L12-ordered CoPt3
functional: r2SCAN+D4
ΔEf: -0.13 eV/atom

ErCl3 [#12]
functional: vdW-DF-cx
remark: 4f levels left out
theoretical bandgap: 4.81 eV

half-Heusler GdPdBi
functional: r2SCAN+rVV10
incompressibility: 88 GPa

Tl3AsS4 fangite
functional: revPBE+D3
remark: D3 may have made this false
theoretical minimum direct band gap: 2.05 eV
experiment: band gap 1.8 eV